Simulation summary

baddeleyite-type hafnia, Si–Ba defect pair (Si_Hf–Ba_Hf), charge -2, atom: Ba with 9 O at 2.38 to 3.36 Å, part of the defect by r2SCAN ΔSCF (remark: such values missed their lab check, which had only other elements) -> Ba 3d XPS chemical shift vs. Ba on the Hf site (q = -2) 0.54 eV, initial-state Ba 3d binding-energy shift with respect to the Ba_Hf defect with charge -2 0.53 eV, Ba 3d XPS shift due to final-state effects (referenced to barium substituting for hafnium in the -2 charge state) 0.01 eV